Computed values

compound; space group; theory; mean Mo-site bond distance (CN = 13) [Å]
monoclinic MoNiSi2; P2_1, monoclinic; DFT (PBEsol); 2.692